First-principles data

crystal	case	method	remark	result
Si–H bond oxidation by peracetic acid (PAA) in water for the Si(GeH₃)F₂-H cluster model of SiGe	microsolvated by 3 additional H2O, c(etchant) = 1 mol/L, oxidation in multiple steps	PBE0-D3(BJ)/SMD//B3LYP-D4	this method missed its lab check; the change with temperature is unreliable	log10 k (Eyring, per bond, k in s⁻¹, 80 °C, 1 M etchant) 2.8
F⁻-assisted hydrolysis of the Ge–Si bond in Ge(SiH₃)(OH)₂-SiH₃ (SiGe cluster model) in aqueous solution	3 additional explicit water molecules, 1 M etchant, associative mechanism	LC-ωPBE-D3(BJ)/SMD//B3LYP-D4	this method missed its lab check; the change with temperature is unreliable; ωB97M-V's barriers for Ge and SiGe are far above those from measured etch rates	log10 k (Eyring, per bond, k in s⁻¹, 80 °C, 1 M etchant) -10.9
aqueous cleavage of the Si-O bond of Si(OH)2-O in the ring Si(OH)2O(Si(OH)2O) (a cluster model of strained SiO2) by F⁻	3 additional explicit water molecules, 1 M etchant, associative mechanism	DLPNO-CCSD(T)/CBS//B3LYP-D4 plus ωB97M-V/SMD solvation	this method missed its lab check; the change with temperature is unreliable	log10 k (Eyring, per bond, k in s⁻¹, 80 °C, 1 M etchant) 7.1
water-induced Ge–H bond scission in the Ge(GeH₃)₂(OH)–H cluster model of Ge in aqueous media	pure water, 3 explicit water molecules added, direct reaction, no adduct formed	PBE0-D3(BJ)/SMD//B3LYP-D4	this method missed its lab check; the change with temperature is unreliable; ωB97M-V's barriers for Ge and SiGe are far above those from measured etch rates	log₁₀(k_TST/s⁻¹) per bond (pure H₂O, 80 °C) -10.4; log₁₀(k_TST/s⁻¹) per bond (pure H₂O, 160 °C) -7.7
neutral hydrolysis of the Si-O bond in the silicon oxynitride cluster model Si(NHSiH₃)(OSiH₃)(OH)-OSiH₃ in water	associative mechanism, in pure water, 3 extra water molecules treated explicitly	r²SCAN-D4/SMD//B3LYP-D4	this method missed its lab check; the change with temperature is unreliable	log₁₀(k_TST/s⁻¹) per bond (pure H₂O, 80 °C) 1.2; log₁₀(k_TST/s⁻¹) per bond (pure H₂O, 160 °C) 1.4
OH⁻ attack on SiH₂(SiH₃)–Cl (molecular model of silicon after a halogen etch) in water with rupture of the Si–Cl bond	adduct-free direct pathway, 1 M etchant, 3 added explicit waters	LC-ωPBE-D3(BJ)/SMD//B3LYP-D4	this method missed its lab check; the change with temperature is unreliable; rough, as its top isn't a saddle	log10 k (Eyring, per bond, k in s⁻¹, 80 °C, 1 M etchant) 7.1
H₃PO₄-assisted hydrolysis of the Si–N bond in the silicon nitride cluster model Si(NH₂)₂F-NHSiH₃ in aqueous solution	3 additional explicit water molecules, 1 M etchant, associative mechanism	r²SCAN-D4/SMD//B3LYP-D4	this method missed its lab check; the change with temperature is unreliable; probably overstates the barrier, as another protonated group would leave first; ωB97M-V's Si-N barriers are far below those from measured etch rates	log10 k (Eyring, per bond, k in s⁻¹, 80 °C, 1 M etchant) -0.9; log10 k (Eyring, per bond, k in s⁻¹, 160 °C, 1 M etchant) 1.7
aqueous cleavage of the Si-O bond of SiF2-O in the ring SiF2O(SiH2O)2 (a cluster model of strained SiO2) by acid hydrolysis with H3O⁺	3 additional explicit water molecules, 1 M etchant, associative mechanism	PBE0-D3(BJ)/SMD//B3LYP-D4	this method missed its lab check; the change with temperature is unreliable; probably too high, as the hydronium must stay beside the bond	log10 k (Eyring, per bond, k in s⁻¹, 80 °C, 1 M etchant) 0.1; log10 k (Eyring, per bond, k in s⁻¹, 160 °C, 1 M etchant) 0.7
cleavage of the Si–O bond in Si(CH₃)(OH)₂-OSiH₃, a molecular model of low-k organosilicate glass, by the H₂PO₄⁻ ion in water	3 additional explicit water molecules, 1 M etchant, associative mechanism	LC-ωPBE-D3(BJ)/SMD//B3LYP-D4	this method missed its lab check; the change with temperature is unreliable	log10 k (Eyring, per bond, k in s⁻¹, 80 °C, 1 M etchant) 1.2; log10 k (Eyring, per bond, k in s⁻¹, 160 °C, 1 M etchant) 1.6
the aqueous cleavage of the Si-Si bond of SiF2-Si on an edge of a ten-atom cage cut from silicon and capped with H, as on a (100) face (a cluster model of silicon) by water	3 further explicit waters, in pure water, associative path	ωB97M-V/C-PCM//B3LYP-D4	this method missed its lab check; the change with temperature is unreliable	log₁₀(k_TST/s⁻¹) per bond (pure H₂O, 80 °C) 1.1; log₁₀(k_TST/s⁻¹) per bond (pure H₂O, 160 °C) 1.7
Si–O bond cleavage in Si(OSiH₃)F₂-OSiH₃ (a cluster model of SiO₂) by H₂O₂ in aqueous solution with the reagent's O–O bond left intact	3 additional explicit water molecules, 1 M etchant, associative mechanism	LC-ωPBE-D3(BJ)/SMD//B3LYP-D4	this method missed its lab check; the change with temperature is unreliable	log10 k (Eyring, per bond, k in s⁻¹, 80 °C, 1 M etchant) -0.4
HF-assisted hydrolysis of the Si–O bond in Si(CH₃)(OH)₂-OSiH₃ (a low-k organosilicate cluster model) in aqueous solution	adduct-free direct pathway, 1 M etchant, 3 added explicit waters	PBE0-D3(BJ)/SMD//B3LYP-D4	this method missed its lab check; the change with temperature is unreliable	log10 k (Eyring, per bond, k in s⁻¹, 80 °C, 1 M etchant) -2.7
reaction in which peroxyacetic acid oxidizes the Si–Ge bond of Si(OSiH₃)₃-GeH₃, a molecular model of SiGe underneath its native oxide, in water	microsolvated by 3 additional H2O, c(etchant) = 1 mol/L, oxidation in multiple steps	LC-ωPBE-D3(BJ)/SMD//B3LYP-D4	this method missed its lab check; the change with temperature is unreliable; ωB97M-V's barriers for Ge and SiGe are far above those from measured etch rates	log10 k (Eyring, per bond, k in s⁻¹, 80 °C, 1 M etchant) -3.9
aqueous cleavage of the Ti-N bond of Ti(NH2)3-NHTi(NH2)3 (a cluster model of a nitrogen-rich nitride of Ti) by OH⁻	3 additional explicit water molecules, 1 M etchant, hydrolysis	LC-ωPBE-D3(BJ)/SMD//B3LYP-D4	this method missed its lab check; the change with temperature is unreliable; the metal has fewer neighbors than in many solids, so may react far more easily than its film; the metal may hold too few waters; ωB97M-V's barriers on metals are below measured ones; forms with a further bridge, which can be much lower, were left out	log10 k (Eyring, per bond, k in s⁻¹, 80 °C, 1 M etchant) 8.5
the aqueous oxidation of the Ge-Si bond of Ge(GeH3)(SiH3)(OH)-SiH3 (a cluster model of SiGe) by H2O2	3 further explicit waters, etchant at 1 mol/L, multistep oxidation	r²SCAN-D4/SMD//B3LYP-D4	this method missed its lab check; the change with temperature is unreliable; ωB97M-V's barriers for Ge and SiGe are far above those from measured etch rates	log10 k (Eyring, per bond, k in s⁻¹, 80 °C, 1 M etchant) 1.1
the aqueous cleavage of the Si-Br bond of SiH3-Br by F⁻	3 further explicit waters, etchant at 1 mol/L, associative path	ωB97M-V/C-PCM//B3LYP-D4	this method missed its lab check; the change with temperature is unreliable; rough, as its top isn't a saddle	log10 k (Eyring, per bond, k in s⁻¹, 80 °C, 1 M etchant) 6.7
Si-Si bond cleavage in SiH₂(SiH₃)-SiH₃ (a cluster model of silicon) by HF in aqueous solution	no further explicit waters, etchant at 1 mol/L, direct path with no adduct	ωB97M-V/C-PCM//B3LYP-D4	this method missed its lab check; the change with temperature is unreliable	log10 k (Eyring, per bond, k in s⁻¹, 80 °C, 1 M etchant) -16.3
the aqueous cleavage of the Si-C bond of Si(OH)2F-CH2SiH3 (a cluster model of SiC or SiCO) by HF2⁻	3 further explicit waters, etchant at 1 mol/L, associative path	LC-ωPBE-D3(BJ)/SMD//B3LYP-D4	this method missed its lab check; the change with temperature is unreliable	log10 k (Eyring, per bond, k in s⁻¹, 80 °C, 1 M etchant) -9.8
wet chemical oxidation of the Ge-Si bond in SiGe (cluster model GeH(SiH₃)F-SiH₃) by HO₂⁻ in water	microsolvated by 3 additional H2O, c(etchant) = 1 mol/L, oxidation in multiple steps	ωB97M-V/C-PCM//B3LYP-D4	this method missed its lab check; the change with temperature is unreliable; ωB97M-V's barriers for Ge and SiGe are far above those from measured etch rates	log10 k (Eyring, per bond, k in s⁻¹, 80 °C, 1 M etchant) 6.6
H₃PO₄-assisted hydrolysis of the Si–N bond in the silicon nitride cluster model Si(NH₂)₂(OH)-NH₂ in aqueous solution	3 additional explicit water molecules, 1 M etchant, associative mechanism	PBE0-D3(BJ)/SMD//B3LYP-D4	this method missed its lab check; the change with temperature is unreliable; ωB97M-V's Si-N barriers are far below those from measured etch rates	log10 k (Eyring, per bond, k in s⁻¹, 80 °C, 1 M etchant) 7.7; log10 k (Eyring, per bond, k in s⁻¹, 160 °C, 1 M etchant) 8.8
aqueous cleavage of the Zn-O bond of Zn(OH)(H2O)2-OZn(OH)(H2O)2 (a cluster model of an oxide of In, Ga, Zn or Sn, such as IGZO or ITO) by HO2⁻ (keeping its O-O bond)	3 extra explicit H2O, [etchant] = 1 M, incoming ligand coordinates to the metal first	LC-ωPBE-D3(BJ)/SMD//B3LYP-D4	this method missed its lab check; the change with temperature is unreliable; the metal has fewer neighbors than in many solids, so may react far more easily than its film; the metal may hold too few waters; ωB97M-V's barriers on metals are below measured ones; forms with a further bridge, which can be much lower, were left out	log10 k (Eyring, per bond, k in s⁻¹, 80 °C, 1 M etchant) 9.3
aqueous cleavage of the Hf-O bond of Hf(OH)3-OY(OH)2(H2O) (a cluster model of doped or mixed HfO2) by HF2⁻	3 extra explicit H2O, [etchant] = 1 M, incoming ligand coordinates to the metal first	r²SCAN-D4/SMD//B3LYP-D4	this method missed its lab check; the change with temperature is unreliable; rough, as its top isn't a saddle; the metal has fewer neighbors than in many solids, so may react far more easily than its film; the metal may hold too few waters; ωB97M-V's barriers on metals are below measured ones; forms with a further bridge, which can be much lower, were left out	log10 k (Eyring, per bond, k in s⁻¹, 80 °C, 1 M etchant) 6.0
aqueous cleavage of the Zn-O bond of Zn(OH)(H2O)2-OIn(OH)2(H2O) (a cluster model of an oxide of In, Ga, Zn or Sn, such as IGZO or ITO) by F⁻	3 extra explicit H2O, [etchant] = 1 M, incoming ligand coordinates to the metal first	PBE0-D3(BJ)/SMD//B3LYP-D4	this method missed its lab check; the change with temperature is unreliable; the metal has fewer neighbors than in many solids, so may react far more easily than its film; the metal may hold too few waters; ωB97M-V's barriers on metals are below measured ones; forms with a further bridge, which can be much lower, were left out	log10 k (Eyring, per bond, k in s⁻¹, 80 °C, 1 M etchant) 6.5
Si–H bond oxidation in SiF₃-H by aqueous peracetic acid (PAA)	microsolvated by 3 additional H2O, c(etchant) = 1 mol/L, oxidation in multiple steps	ωB97M-V/C-PCM//B3LYP-D4	this method missed its lab check; the change with temperature is unreliable; B3LYP-D4 and ωB97M-V disagree, so the saddle may be misplaced; probably too high, as this functional overestimates saddles with a long O-O bond	log10 k (Eyring, per bond, k in s⁻¹, 80 °C, 1 M etchant) -1.3